r2SCAN+rVV10//rev-vdW-DF2 run on O_ad on acac/Mo(321) with an acac areal density of 1.8 nm⁻², 1.67 nm² cell, acac: acetylacetonate (remark: the same calculation in rev-vdW-DF2 missed its lab check on clean surfaces; the layer has a lower arrangement that the search missed; the clean surface's cell may differ in width) finished: change in adsorbate binding energy from the clean surface (positive = weakened, negative = strengthened) = -0.08 eV
rev-vdW-DF2 run on RhCl(PF3)2 on Rh(211) with 7.9 preadsorbed NH per nm², 1.78 nm² cell (remark: this method missed its lab check on clean surfaces; an adsorbed state may be short-lived; it may split as it lands; a bond is so stretched that an adsorbate may be little more than its pieces) finished: change in adsorbate binding energy from the clean surface (positive = weakened, negative = strengthened) = 1.76 eV
rev-vdW-DF2 run on adsorbed CH3 on Ru(10-15) bearing 1.2 preadsorbed 2,3-dimethylbutadiene (dmbd) molecules per nm², 1.69 nm² cell, dmbd: 2,3-dimethylbutadiene (remark: this method missed its lab check on clean surfaces; the clean surface's cell may differ in width) finished: change in adsorbate binding energy from the clean surface (positive = weakened, negative = strengthened) = -0.01 eV
optB88-vdW//rev-vdW-DF2 run on Co(CH2CHCH2)(CO)3 adsorbed on Co/Si-terminated CoSi(100) precovered with 5.1 I per nm², 1.56 nm² cell (remark: the same calculation in rev-vdW-DF2 missed its lab check on clean surfaces; an adsorbed state may be short-lived; it binds differently on the clean surface) finished: change in adsorbate binding energy from the clean surface (positive = weakened, negative = strengthened) = 1.41 eV